Calculated properties

With HSE, we obtain for the complex formed by a substitutional gold atom and a vanadium interstitial in Si-I (charge 0, spin 1, about C3v symmetry, nucleus: V with 9 Si at 2.46 to 2.75 Å and 1 Au at 2.58 Å, part of the defect and with the most spin) (remark: transition-metal guests' couplings missed their lab check; the orbital term is left out, and may be large) a principal ⁵¹V hyperfine coupling constant of smallest magnitude of -95.9 MHz, a ⁵¹V principal hyperfine parameter A_ii of intermediate magnitude of -95.9 MHz, a ⁵¹V principal hyperfine parameter A_ii of greatest magnitude of -157 MHz and a core spin-polarization contribution to A_iso(⁵¹V) of -280 MHz.